compound & functional & ideal work of separation [J m⁻²] & minimum distance across the interface d$_{min}$ [Å] & interface dipole [eV] \\
\hline
film of La$_{3}$TaO$_{7}$ (110) on Li$_{2}$Te (111) & r2SCAN+rVV10 & 1.13 & 1.85 & -1.28 \\